Calculated properties

Formula; Space group; Method; Volume [Å^3/atom]
BaCNNb; P4/nmm; DFT (PBEsol); 17.1